Computed values

Tl2SrUF8 (Pmmm)
functional: r2SCAN+U shifted to the HSE06 gap
refractive index at long wavelengths: 1.66
electronic permittivity: 2.75
refractive index at 589 nm: 1.68
birefringence at long wavelengths: 0.022
birefringence at 589 nm: 0.026
Abbe number: 44

CsGdBeTe3 (Cmcm)
functional: r2SCAN+rVV10 shifted to the HSE06 gap
refractive index at long wavelengths: 2.49
electronic permittivity: 6.21
refractive index at 589 nm: 2.86
birefringence at long wavelengths: 0.169
birefringence at 589 nm: 0.569
onset of direct absorption at 1 per μm: 2.11 eV

β-BeO
functional: r2SCAN shifted to the HSE06 gap
refractive index at long wavelengths: 1.66
electronic permittivity: 2.75
refractive index at 589 nm: 1.67
birefringence at long wavelengths: 0.013
birefringence at 589 nm: 0.013
Abbe number: 110
experiment: BeO (P63mc): size of the birefringence = 0.014 (single crystal); BeO (bromellite (wurtzite type), P63mc): refractive index = 1.719 (at 589 nm); BeO (wurtzite, P63mc): electronic permittivity = 2.95

double perovskite InAgCs2Br6 (Fm-3m)
functional: r2SCAN+rVV10 shifted to the HSE06 gap
refractive index at long wavelengths: 2.02
electronic permittivity: 4.06
refractive index at 589 nm: 2.16
onset of direct absorption at 1 per μm: 2.24 eV
theoretical onset above band gap: 0.96 eV
onset of direct absorption at 10 per μm: 3.27 eV

chkalovite (BeNa2Si2O6)
functional: r2SCAN shifted to the HSE06 gap
refractive index at long wavelengths: 1.53
electronic permittivity: 2.36
refractive index at 589 nm: 1.54
birefringence at long wavelengths: 0.003
birefringence at 589 nm: 0.003
Abbe number: 79
experiment: refractive index = 1.549 (chkalovite, at 589 nm, single listed index), size of the birefringence = 0.005 (chkalovite, single crystal)

tetragonal CuDyOSe (P4/nmm)
functional: r2SCAN shifted to the HSE06 gap
refractive index at long wavelengths: 2.58
electronic permittivity: 6.68
refractive index at 589 nm: 2.76
birefringence at long wavelengths: 0.083
birefringence at 589 nm: 0.137
onset of direct absorption at 1 per μm: 2.45 eV

triclinic C14H14N2 (P-1)
functional: r2SCAN+rVV10 shifted to the HSE06 gap
refractive index at long wavelengths: 1.82
electronic permittivity: 3.32
refractive index at 589 nm: 1.89
birefringence at long wavelengths: 0.358
birefringence at 589 nm: 0.435
Abbe number: 16

tetragonal VLi2NaS4 (I-42m)
functional: r2SCAN shifted to the HSE06 gap
refractive index at long wavelengths: 2.30
electronic permittivity: 5.27
refractive index at 589 nm: 2.57
birefringence at long wavelengths: 0.016
birefringence at 589 nm: 0.036
onset of direct absorption at 1 per μm: 2.70 eV

trigonal Ti4La4BaO15 (P3c1)
functional: r2SCAN shifted to the HSE06 gap
refractive index at long wavelengths: 2.21
electronic permittivity: 4.87
refractive index at 589 nm: 2.27
birefringence at long wavelengths: 0.117
birefringence at 589 nm: 0.127
Abbe number: 27

Li5AgS3 (C2/c)
functional: r2SCAN shifted to the HSE06 gap
refractive index at long wavelengths: 2.10
electronic permittivity: 4.39
refractive index at 589 nm: 2.18
birefringence at long wavelengths: 0.019
birefringence at 589 nm: 0.035
Abbe number: 18

orthorhombic MnFeO4B (Pnma)
functional: r2SCAN+U shifted to the HSE06 gap
refractive index at long wavelengths: 2.12
electronic permittivity: 4.49
refractive index at 589 nm: 2.51
birefringence at long wavelengths: 0.112
birefringence at 589 nm: 0.287
onset of direct absorption at 1 per μm: 1.84 eV

orthorhombic SnNaKF6 (Pna21)
functional: r2SCAN shifted to the HSE06 gap
refractive index at long wavelengths: 1.38
electronic permittivity: 1.90
refractive index at 589 nm: 1.39
birefringence at long wavelengths: 0.003
birefringence at 589 nm: 0.003
Abbe number: 93

tetragonal CaTlRb2Br5 (P4/mmm)
functional: r2SCAN shifted to the HSE06 gap + spin-orbit coupling
refractive index at long wavelengths: 1.74
electronic permittivity: 3.03
refractive index at 589 nm: 1.79
birefringence at long wavelengths: 0.043
birefringence at 589 nm: 0.043
Abbe number: 20

ReP2O7 (P21)
functional: r2SCAN shifted to the HSE06 gap
refractive index at long wavelengths: 1.73
electronic permittivity: 3.00
refractive index at 589 nm: 1.76
birefringence at long wavelengths: 0.046
birefringence at 589 nm: 0.053
Abbe number: 30

hexagonal Cr3CsS3 (P63/m)
functional: r2SCAN shifted to the HSE06 gap
refractive index at long wavelengths: 2.56
electronic permittivity: 6.54
refractive index at 589 nm: 3.20
birefringence at long wavelengths: 0.398
birefringence at 589 nm: 1.689
onset of direct absorption at 1 per μm: 1.88 eV

α-PbGe4O9
functional: r2SCAN shifted to the HSE06 gap
refractive index at long wavelengths: 1.88
electronic permittivity: 3.53
refractive index at 589 nm: 1.91
birefringence at long wavelengths: 0.031
birefringence at 589 nm: 0.035
Abbe number: 38
experiment: PbGe4O9 (otjisumeite): refractive index = 1.943 (single crystal, at 589 nm, greatest principal value)